compound  system  functional  remark  result
ferroelectric Pca2_1 Hf0.5Zr0.5O2(001) film sandwiched between Ti-terminated TiN(111) electrodes under short-circuit conditions  8 cation planes thick, ordered alloy, rock-salt TiN strained to fit the film, abrupt single-domain model, polarization counted from cubic fluorite, polarized from bottom to top, with one added O atom between cation planes 1 and 2 from the bottom, one per 79 Å², neutral cell  RPBE on r2SCAN+rVV10 geometries  not checked against measurements; the film became distorted at an interface  incorporation energy of the added O relative to O2 at 0 K, uncorrected -1.95 eV
amorphous InGaZnO4  O atom (bonded to 3 In and 1 Zn; 3.39 Å from the defect) at an O vacancy with one H 2.7 Å away (charge -1; as H on metal; the missing O was bonded to 1 In and 2 Zn; the metals nearest to the vacant site are Zn at 1.2 Å, Zn at 1.8 Å, In at 2.3 Å, Ga at 2.9 Å and Ga at 2.9 Å)  LAK on r2SCAN geometries  such values missed their lab check; a learned potential made the glass; metals trap two of the electrons, and in HSE06 such forms are almost never as stable as charge +1  ¹⁷O quadrupole coupling constant (C_Q) 2.08 MHz
2H-aluminium nitride  defect pair of a vacancy on the nitrogen sublattice and silicon incorporated on the aluminum sublattice (V_N–Si_Al), charge +1, spin 1/2, about Cs symmetry, nucleus: N with 4 Al at 1.88 to 1.90 Å, 4.88 Å from the atom with the most spin, mean of 2 alike  HSE06  -  p-orbital spin population in the atom's PAW sphere 0.024 electrons
dissociation of Si3H8* into SiH3SiHSiH3* and H* on the Si-terminated NiSi2(111) surface precovered with 15.6 Si atoms/nm²  surface cell area 1.15 nm²  harmonic transition-state theory on r2SCAN+rVV10//rev-vdW-DF2  the same calculation in rev-vdW-DF2 missed its lab check on clean surfaces' barriers  log10 of the rate constant of the forward reaction in s⁻¹ at 200 °C 6.2; log10 of the rate constant of the forward reaction in s⁻¹ at 300 °C 7.3; log10 of the rate constant of the forward reaction in s⁻¹ at 400 °C 8.2; log10 of the reaction probability per gas-surface collision at 300 °C -5.5